Computed values

Within PBE, TiNbO4 (#65) is found to have a formation energy of -2.92 eV/atom. Within PBEsol, cubic perovskite lead hafnate (Pmmm initial structure) (remark: doubtful: it includes the strain energy of another functional's geometry) is found to have a formation energy of -2.75 eV/atom. MnSnO4 (#65) was studied in RPBE (remark: doubtful: it includes the strain energy of another functional's geometry), where its formation energy equals -1.35 eV/atom. Li6CSe (#166) was studied in PBEsol, where its formation energy equals -0.20 eV/atom. LaScSi2O7 (#5) was studied in PBE, where its formation energy equals -3.16 eV/atom. GeSi5N8 (#6) was studied in PET-OMAD-S+D3(BJ) (machine-learned potential), where its formation energy equals -1.15 eV/atom. Within PBE, Ho9Fe5Si8 (#71) is found to have a formation energy of -0.61 eV/atom. TaNbCN (Pm) was studied in r2SCAN, where its formation energy equals -0.51 eV/atom.